Computed values

Task: estimate the r2SCAN+rVV10 result for C18H30N12NiO8S6 in P-1.
Answer: energy above hull 197 meV/atom, cohesive energy 4.46 eV/atom and density 1.77 g/cm³

Q: What does r2SCAN shifted to the HSE06 gap give for SrCaZn2F8 in I-4?
A: The refractive index at long wavelengths is 1.47, the electronic permittivity is 2.15, the refractive index at 589 nm is 1.47, the birefringence at long wavelengths is 0.005, the birefringence at 589 nm is 0.005 and the Abbe number is 97.

Task: estimate the DFT (r2SCAN) result for Y2Pd2Pt4B in I4/mmm.
Answer: electrons per atom (filled shells, B 2p) 2.6 and band centre from the Fermi level (filled shells, B 2p) -5.61 eV

Task: estimate the DFT (r2SCAN) result for Zr3C2As in P63/mmc.
Answer: interband ε2 (3 eV) 12 and interband ε2 (5 eV) 8.5

Task: estimate the r2SCAN+U result for Na2TiO2F in C2/m.
Answer: distance to the next valence band of its spin 0.01 eV

Task: estimate the DFT (r2SCAN) result for Ta5W6Mo in Immm.
Answer: plasma frequency 7.04 eV, rms Fermi velocity 7.77 ×10⁵ m/s, resistivity times mean free path 8.42 ×10⁻¹⁶ Ω m², lowest plasma frequency 6.80 eV, highest plasma frequency 7.46 eV and resistivity times mean free path along best axis 7.57 ×10⁻¹⁶ Ω m²

Task: estimate the r2SCAN+rVV10 result for CaReBr6 in R-3.
Answer: electron mass (in the ab plane) 3.9 m_e and electron mass (along c) 3.2 m_e

Q: What does r2SCAN+rVV10 give for Ag5Te6 in C2/m?
A: The nearest neighbours (Ag–Te) is 2.77 Å.

Task: estimate the DFT (r2SCAN) result for Ba6ThO8 in Fm-3m.
Answer: energy above hull 32 meV/atom, cohesive energy 5.75 eV/atom, density 5.93 g/cm³ and formation energy with spin-orbit coupling -3.027 eV/atom

Task: estimate the r2SCAN shifted to the HSE06 gap result for ScOF in Pbca.
Answer: refractive index at 589 nm (along a) 1.85, refractive index at 589 nm (along b) 1.83 and refractive index at 589 nm (along c) 1.88

Task: estimate the DFT (r2SCAN) result for La2Pd5P2 in P4/mmm.
Answer: nearest neighbours (P–P) 2.38 Å, nearest neighbours (Pd–P) 2.44 Å and nearest neighbours (La–Pd) 3.00 Å

Task: estimate the r2SCAN+rVV10 result for Y8BTe4Se3 in R-3m.
Answer: interband ε2 (3 eV) 4.0 and interband ε2 (5 eV) 9.0